Compound & Space group & Case & Theory & Remark & Result \\
\hline
clean (110) surface of tungsten & - & reaction Mo(MeCp)(CO)2(NO) → Mo(MeCp)(CO)(NO)* + CO* (Mo(MeCp)(CO)2(NO) = dicarbonyl(methylcyclopentadienyl)(nitrosyl)molybdenum) at a full inhibitor layer of acetic acid (bound by AcOH → C2H3O2* + ½ H2; 7.4 per nm²), less one molecule per cell,, 1.48 nm² cell & r²SCAN+rVV10 & not checked against measurements; other bonds change too; the inhibitors move aside, over an unknown barrier & ΔE, separated reactants → adsorbed products -0.22 eV \\
α-quartz SiO$_2$ & P3$_2$21 & aluminum–copper complex ($\mathrm{Al_{Si}}$–$\mathrm{Cu_{i}}$), charge +1, spin 1/2, about C1 symmetry, nucleus: O with 1 Si at 1.64 Å, 1 Al at 1.81 Å and 1 Cu at 1.99 Å, 1.99 Å from the atom with the most spin & r²SCAN on HSE06 geometries & - & nuclear quadrupole coupling constant of ¹⁷O 4.70 MHz; spin density integrated over the atom's Voronoi cell 0.098 electrons \\
C-doped Σ13 (431)[-111] symmetric tilt grain boundary in bcc Mo & - & substituting for Mo 2.4 Å from the boundary plane, one solute atom per 1.01 nm² & r2SCAN meta-GGA & this method missed its lab check; the solute relaxes over 1 Å off that site & solute trapping energy relative to an interstitial site in bulk Mo, negative if trapped -0.38 eV \\
C$_2$H$_6$ on the (0001) surface of ruthenium precovered with 11.8 oxygen atoms per nm² & - & 1.02 nm² cell & optB88-vdW//rev-vdW-DF2 & the same calculation in rev-vdW-DF2 missed its lab check on clean surfaces & adsorption energy ΔE$_{ads}$ (exothermic negative) -0.32 eV; ΔΔE_ads vs. clean surface (positive = weaker binding) -0.01 eV \\
free pair of neutral oxygen and titanium atoms & - & lowest electronic state found, relative to the separate atoms & scalar-relativistic MP2 & not checked against measurements & interaction energy at a separation of 0.4 Å 786.6 eV; interaction energy at a separation of 0.45 Å 582.0 eV; interaction energy at a separation of 0.5 Å 428.0 eV; interaction energy at a separation of 0.6 Å 227.5 eV; interaction energy at a separation of 0.7 Å 121.2 eV; interaction energy at a separation of 0.8 Å 64.89 eV \\
hydroxylated monoclinic ZrO2(-111), with 4.5 bridging OH per nm² & - & reaction C3H9OSi* + H2O → C3H10OSi + OH* at a full inhibitor layer of (dimethylamino)trimethylsilane (bound by SiMe3(NMe2) + H* → SiC3H9* + C2H7N; 3.0 per nm²), 1.33 nm² cell, gas at 10 Pa & transition-state theory on rev-vdW-DF2//r²SCAN+rVV10 & r2SCAN+rVV10 missed its lab check on layers' densities and losses; a higher saddle may lie on the way & log10 of the net rate per site in s⁻¹ at 150 °C, ignoring competing reactions -1.6; log10 of the net rate per site in s⁻¹ at 250 °C, ignoring competing reactions -1.3; log10 of the net rate per site in s⁻¹ at 350 °C, ignoring competing reactions -1.1; log10 of the net rate per site in s⁻¹ at 450 °C, ignoring competing reactions -0.9 \\
amorphous InGaZnO4 (cooled at 3 K/ps) & - & O atom (bonded to 1 Ga and 3 Zn; 3.31 Å from the defect) at an O vacancy holding one H (charge -1; as H on metal; the missing O was bonded to 2 Ga and 1 Zn; nearest metals Zn at 1.4 Å, Ga at 1.4 Å, Ga at 2.0 Å, Zn at 3.4 Å and Zn at 3.7 Å) & r2SCAN meta-GGA & not checked against measurements; a learned potential made the glass; it may ionize in a larger cell; metals trap two of the electrons, and in HSE06 such forms are almost never as stable as charge +1; without the cell's charged background, about 0.2 eV higher per unit of positive charge; with the core hole its sign may differ & O 1s binding energy shift in the initial-state approximation, relative to the O mean in the pristine film 0.15 eV; O 1s BE shift (initial state only, same atom, defective minus pristine) -0.18 eV \\
Si-I & - & vacancy–fluorine complex ($\mathrm{V_{Si}}$–$\mathrm{F_{i}}$), in its lowest form at each charge & HSE06 hybrid DFT & the spin is unsure & ΔE$_{form}$ at ε$_{vol}$ = -1.5% (hydrostatic), q = -1, E$_F$ at VBM -21 meV; ΔE$_{form}$ at ε$_{vol}$ = +1.5% (hydrostatic), q = -1, E$_F$ at VBM 3 meV; change in defect formation energy at +2% biaxial strain in the (001) plane, most favorable orientation, charge state -1, Fermi level at the VBM -247 meV; formation enthalpy change of the defect in charge state -1 with uniaxial loading along [110] to -1% strain, preferred orientation, Fermi energy at the valence-band edge -136 meV; formation enthalpy change of the defect in charge state -1 with uniaxial loading along [110] to +1% strain, preferred orientation, Fermi energy at the valence-band edge -80 meV \\
gas-phase reaction AsMe2(NH2) → AsMe2 + NH2 & - & - & PBE0-D3(BJ) & not checked against measurements & bond dissociation enthalpy at 298 K 281.5 kJ mol⁻¹; ΔS$_{rxn}$ at 298 K and 1 bar 157 J/(mol K) \\
wurtzite BeO & P63mc & Y on Be's site & HSE06 hybrid DFT & - & shortest Y–O separation, defect charge +1 2.03 angstrom; off-centre displacement of the Y atom at charge +1 0.04 angstrom; shortest Y–O separation, defect charge 0 2.06 angstrom; off-centre displacement of the Y atom at charge 0 0.17 angstrom; shortest Y–O separation, defect charge -1 2.04 angstrom; off-centre displacement of the Y atom at charge -1 0.33 angstrom \\
gaseous CuF2⁻ & - & singlet, anion of: copper difluoride & ωB97X-D3(BJ) & - & zero-point energy E$_{ZP}$ 0.086 eV \\
the reaction Ti(N(CH3)2)2Cl2* + AlCl2* → Ti(N(CH3)2)2Cl* + AlCl3* on Al-terminated γ-TiAl(110) & - & - & r²SCAN+rVV10//rev-vdW-DF2 & this method puts whole depositions too far uphill; the slab's lower magnetic state isn't used & Δ$_r$E for separately adsorbed species 0.08 eV \\